Computed values

According to DFT (r2SCAN), tetragonal La2IrIn [P4/mmm, tetragonal] has an absorption cross section per unit volume of a small sphere in water from 400 to 700 nm of 18 μm²/μm³ and an absorption cross section per unit volume of a small sphere in water from 700 to 1350 nm of 4.9 μm²/μm³.